First-principles data

When an O atom (bonded to 1 In, 2 Ga and 1 Zn; 3.28 Å from the defect) at an O vacancy (charge 0; the missing O was bonded to 1 In, 1 Ga and 1 Zn; nearest metals Ga at 1.8 Å, In at 2.1 Å, Zn at 2.4 Å, Ga at 2.8 Å and Ga at 3.2 Å) in a-InGaZnO4 is calculated with HSE06 on r2SCAN geometries (remark: such values missed their lab check; a learned potential made the glass; it may ionize in a larger cell; the sign means little, as η is near 1), the quadrupole coupling C_Q of ¹⁷O is 1.55 MHz.
We ran HSE06 hybrid DFT on the B_Hf defect in monoclinic HfO2 (charge +1, spin 1, about C1 symmetry, nucleus: O with 3 Hf at 2.08 to 2.18 Å and 1 O at 2.19 Å, 4.69 Å from the atom with the most spin) (remark: a lower, rearranged state exists) and found that its net p spin on the atom (in its PAW sphere) is 0.267 electrons.
We ran optB88-vdW//rev-vdW-DF2 on an adlayer of CoCp on Co/Si-terminated CoSi(100) (1.56 nm² cell) (remark: not checked against measurements; a forced packing, past saturation) and found that its mean formation energy per adsorbate (5.1 per nm², against Co(s), CH4(g) and H2(g)) is 5.86 eV.
We ran rev-vdW-DF2 on SiHCl2/Mo3Si(110) (Si-terminated) and found that its shortest bond from adsorbate Si to surface Mo is 2.49 Å, its shortest bond from adsorbate Si to surface Si is 2.75 Å, its shortest bond from adsorbate H to surface Mo is 1.85 Å, its Cl-Si bond length within the adsorbate is 2.12 Å and its Si-H bond length within the adsorbate is 1.69 Å.
We ran r2SCAN+rVV10//rev-vdW-DF2 on the dissociation of adsorbed CH3C(CH)OH into adsorbed CH2C(CH)OH and H on Ru(0001) (remark: the same calculation in rev-vdW-DF2 missed its lab check) and found that its activation barrier from the adsorbed reactant is 0.74 eV.
When the Se_As defect in zinc-blende AlAs (No. 216) (charge +1, no free-carrier scattering) is calculated with r2SCAN + T-matrix and Boltzmann transport (remark: this method missed its lab check on dopants that give free carriers; the defect's scattering is probably a little low; the change in the bonds probably reaches beyond the atoms calculated), the lattice thermal conductivity at 300 K (1e17 defects/cm³) is 101 W/(m K), the lattice thermal conductivity at 300 K (1e18 defects/cm³) is 100 W/(m K), the lattice thermal conductivity at 300 K (1e19 defects/cm³) is 98.9 W/(m K), the lattice thermal conductivity at 300 K (1e20 defects/cm³) is 87.8 W/(m K) and the lattice thermal conductivity at 300 K (1e21 defects/cm³) is 52.9 W/(m K).
We ran RPBE//r2SCAN+rVV10 on the etch step *AlF3 + HF(g) → *AlF3-F + H (on 1 O) (HF splitting its H-F bond) on fluorinated α-Al2O3(1-102), with 8.2 terminal F and 8.2 bridging F per nm² (1.22 nm² cell) (remark: not checked against measurements; a higher saddle may lie on the way; a lower path may exist; a surface atom is also pulled from its site; the saddle covers only a later part of the step; the surface is metastable, as it has a lower form) and found that its activation barrier (from the adsorbed state) is 2.63 eV and its transition-state energy (relative to the separated reactants) is 1.72 eV.
We ran r2SCAN meta-GGA on an In atom (neighbours O at 2.08, 2.09, 2.15, 2.20 and 2.32 Å; nearest metal Zn at 2.99 Å; 4.6 Å from the defect) at an O vacancy (charge +1; the missing O was bonded to 2 In and 2 Zn; nearest metals In at 1.8 Å, Zn at 1.8 Å, Zn at 2.4 Å, In at 2.4 Å and Zn at 3.7 Å) in amorphous indium gallium zinc oxide with an atomic ratio of In:Ga:Zn = 2:1:3 (remark: not checked against measurements; a learned potential made the glass; it may ionize in a larger cell; this method's Ga and In couplings were 30 to 70% too small in two measured radicals; the isotropic part lacks core polarization; this form is never the stable one in HSE06) and found that its isotropic ¹¹⁵In hyperfine coupling is 152 MHz, its principal ¹¹⁵In hyperfine value (smallest in size) is 150 MHz, its principal ¹¹⁵In hyperfine value (middle in size) is 150 MHz and its principal ¹¹⁵In hyperfine value (largest in size) is 157 MHz.
When the gas-phase reaction La(iPr-fmd)3 + H2O → La(OH)(iPr-fmd)2 + HiPr-fmd (iPr-fmd: N,N'-diisopropylformamidinato) is calculated with ωB97M(2)//PBE0-D3(BJ) (remark: not checked against measurements), the reaction enthalpy at 298 K is 32.5 kJ/mol.
We ran ωB97M-V/SMD//B3LYP-D4 on aqueous-phase Si–Br hydrolysis of SiH3-Br by H2O (3 further explicit waters, in pure water, associative path) (remark: this method missed its lab check; no saddle was found, so a constrained structure stands in for it) and found that its electronic energy of the first transition state relative to the separated reactants (Si-O forms) is -12.7 kJ/mol.
We ran DFT-LDA on Mg and Ti co-doped wurtzite GaN (16.7% and 16.7% of cation sites, respectively) ((0001) film at 0% biaxial strain, one quasi-random Ga32Mg8Ti8N48 cell) (remark: not checked against measurements) and found that its lattice constant a is 3.203 Å and its lattice constant c is 5.137 Å.
When the gas-phase dissociative electron attachment e⁻ + MoCp(OMe)2 → MoCp(OMe) + OCH3⁻ is calculated with PBE0-D3(BJ)//ωB97X-D3(BJ) (remark: not checked against measurements), the thermochemical threshold energy at 0 K is 1.67 eV.
When CH2C(CH2)NH* on NiSi(010) (Ni/Si termination, cell with b < a < c) is calculated with r2SCAN+rVV10//rev-vdW-DF2 (remark: the same calculation in rev-vdW-DF2 missed its lab check), the formation energy (against CH4(g), NH3(g) and H2(g)) is 1.75 eV.
When the reaction Si2H6(g) → SiH3* + SiH3* (dissociative adsorption) at two bonded surface atoms (bare Ge and bare Ge) on H-covered Si(110) surface, apart from the reacting sites (1.25 nm² cell) is calculated with RPBE//r2SCAN+rVV10 (remark: r2SCAN+rVV10 missed its lab check on barriers), the activation barrier (from the adsorbed state) is 0.94 eV, the transition-state energy (relative to the separated reactants) is 1.18 eV, the reverse barrier is 2.09 eV and the overall barrier (largest rise from any state to a later one) is 1.18 eV.
We ran r2SCAN+rVV10 on the reaction Si3H8(g) → Si2H5* + SiH3* (dissociative adsorption) at two bonded surface atoms (bare Si and bare Si) on otherwise H-covered Si(110) (1.25 nm² cell) (remark: not checked against measurements) and found that its adsorption energy before reaction (negative if bound) is -0.62 eV and its reaction energy (from the separated reactants to the product) is -2.55 eV.
When the Zn_Hf defect in ordered Hf0.5Zr0.5O2 (No. 65) (with the pure elements as reservoirs) is calculated with HSE06 hybrid DFT (remark: a hybrid suits this metal reservoir poorly; not checked against measurements), the formation energy with Fermi level in mid gap is 7.27 eV, the most stable charge with Fermi level in mid gap is -2 e and the formation energy with Fermi level at valence band top (charge -2) is 12.58 eV.
When the aqueous conversion of [Co(C2H7NO)2(H2O)2]²⁺ (octahedral, quartet, ligand bound by 2 alcohol OH and 2 amine N, protonated at coordinated alcohol O ×2) to [Co(C2H7NO)2(H2O)4]²⁺ (octahedral, quartet, ligand bound by 2 amine N, protonated at alcohol O ×2) (balanced by liquid water; ligand, in any protonation state: ethanolamine) is calculated with PBE0-D3(BJ)/SMD//B3LYP-D4 with no outer waters (remark: not checked against measurements), the standard Gibbs energy change at 25 °C is 40.9 kJ/mol.
When an isolated system of one neutral sulfur atom and one neutral vanadium atom (lowest electronic state found, classical scattering by the repulsive part of the potential, V striking S at rest, by laboratory energy) is calculated with scalar-relativistic r2SCAN (remark: not checked against measurements), the nuclear stopping cross section (at 259 eV) is 382 eV Å², the nuclear stopping cross section (at 777 eV) is 690 eV Å², the nuclear stopping cross section (at 2589 eV) is 1090 eV Å² and the nuclear stopping cross section (at 7767 eV) is 1470 eV Å².
When the gas-phase electron-impact dissociative ionization BBr3(CO) + e⁻ → CO⁺ + BBr3 + 2e⁻ is calculated with B2GP-PLYP-D3(BJ)//ωB97X-D3(BJ) (remark: not checked against measurements), the thermochemical threshold energy at 0 K is 14.08 eV.
We ran r2SCAN+rVV10 on polar orthorhombic (Pca21) ZrO2 with Y on 6.25% of the cation sites and compensating vacancies on 1.56% of the O sites ((001) film at -3% biaxial strain, one quasi-random Zr30Y2O63 cell, uniform polarization reversal with oxygen crossing the cation planes, through Pbcm) (remark: this method missed its lab check; real films switch at far lower fields) and found that its intrinsic coercive field from the path's steepest slope (forward) is 15.7 MV/cm and its intrinsic coercive field from the path's steepest slope (backward) is 15.1 MV/cm.
We ran DFT (PBEsol) on ScAl3(221) surface (L12 structure, unreconstructed, vicinal to (111), second lowest-energy edge termination in PBEsol at midway chemical potentials, whose least coordinated atom is Al with 7 neighbours, with 0.33 fewer Sc atoms per period than the crystal and its terraces would have) (remark: not checked against measurements) and found that its work function is 4.2 eV.
When the fcc Cu(111) / Ca-terminated CrB-type CaSi(010) junction (listed from the bottom up, matched at 6:2 surface cells, strained by up to 1.9%, close-packed rows parallel) is calculated with r2SCAN + Landauer transport (remark: this method missed its lab check on sharp joins of pure metals; an idealized interface; sensitive to the cell, as the crystal has few channels; a lower structure may exist), the specific resistance is 7.22 fΩ m², the mean electron reflection probability (incident from the lower Cu) is 91.4 %, the mean electron reflection probability (incident from the upper CaSi) is 46.5 % and the Landauer conductance per area is 0.09556 ×10¹⁵ S/m².
When ScSi(010) surface (No. 63) (outer planes as cut: Si/Sc/Sc/Si at depths of 0.0/0.6/2.8/3.3 Å, axes: 4.0 × 9.9 × 3.7 Å) is calculated with RPBE//rev-vdW-DF2 (remark: not checked against measurements), the surface energy is 1.5 J/m2.
When the reaction OH* + Hhfac → hfac* + H2O (Hhfac = hexafluoroacetylacetone (enol)) on methylated amorphous SiO2 (a model of SiOCH), with 2.8 Si-CH3 and 1.4 OH per nm² (1.45 nm² cell) is calculated with HSE06-D3(BJ)//r2SCAN+rVV10 (remark: not checked against measurements; one patch of a glass that a learned potential made; the slab may have a lower form), the reaction energy (from the separated reactants to the adsorbed products) is 0.03 eV, the reaction energy (from the separated reactants to the separated products) is 0.20 eV and the desorption energy of the gaseous product is 0.17 eV.
When dissociative ionization of gaseous SiF2(OH)2 into SiF(OH)2 + F⁺ + 2 e⁻ by electron impact is calculated with CCSD(T)//ωB97X-D3(BJ) (remark: not checked against measurements), the thermochemical threshold energy at 0 K is 24.43 eV.
When NHNH adsorbed on N-terminated ε-TaN(10-11) is calculated with r2SCAN+rVV10//rev-vdW-DF2 (remark: the same calculation in rev-vdW-DF2 missed its lab check on binding energies), the harmonic free energy of adsorption at 10 Pa (200 °C) is -3.59 eV, the harmonic free energy of adsorption at 10 Pa (300 °C) is -3.32 eV and the harmonic free energy of adsorption at 10 Pa (400 °C) is -3.05 eV.
When the reaction Zr(OCH3)* + F* + CH3OH(g) → Zr(OCH3)2* + HF(g) at a top Zr atom (originally bonded to 6 F) on β-ZrF4(-111) (1.80 nm² cell) is calculated with HSE06-D3(BJ)//r2SCAN+rVV10 (remark: not checked against measurements), the reaction energy of the ligand's uptake is 0.30 eV.
We ran rev-vdW-DF2//r2SCAN+rVV10 on the etch step CHF3(g) → CHF2 (on 1 Au) + F (on 2 Au) (CHF3 breaking its C-F bond) on adsorbate-free Au(111) (1.16 nm² cell) (remark: not checked against measurements; a structure isn't fully relaxed) and found that its activation barrier (from the adsorbed state) is 2.54 eV, its transition-state energy (relative to the separated reactants) is 2.40 eV, its reverse barrier is 0.95 eV and its overall barrier (largest rise from any state to a later one) is 2.54 eV.
We ran PW6B95-D3(BJ)//ωB97X-D3(BJ) on the homogeneous gas reaction in which Ta(CH3)3Cl2 and AlH3 swap ligands to yield TaH(CH3)2Cl2 and AlH2(CH3) (remark: not checked against measurements) and found that its reaction enthalpy at 298 K is -7.6 kJ/mol.
We ran optB88-vdW//rev-vdW-DF2 on the reaction cyclo[CH2CH2CH2CHCHCH]* → chd* + H* on Co(0001) (chd: 1,3-cyclohexadiene) (remark: not checked against measurements) and found that its reaction energy (each species adsorbed separately) is -0.04 eV.
When Al(N(CH3)3)* → Al* + N(CH3)3* on the Cu(111) surface is calculated with rev-vdW-DF2 (remark: this method missed its lab check), the activation barrier from the adsorbed reactant is 0.81 eV.
We ran r2SCAN with HSE06 band edges on the O_i defect in B3 AlP (in the growth that favours it most, with chemical potentials relative to the elements of -4.52 eV for O) (remark: a lower state may be missing; not checked against measurements) and found that its formation energy with Fermi level at valence band top (charge 0) is 2.60 eV, its formation energy with Fermi level at valence band top (charge -2) is 6.03 eV and its formation energy with Fermi level in mid gap is 2.60 eV.